Computed values

Compound & Symmetry & Case & Method & Result \\
\hline
strontium selenide (Sr$_2$Se$_3$) & I4$_1$md, no. 109 & at 1 GPa & DFT-HSE06 & volume change -2.607 % \\
Ti$_3$GaAl$_2$ intermetallic & Cmmm, no. 65 & - & DFT-PBEsol & E$_{form}$ -0.45 eV per atom \\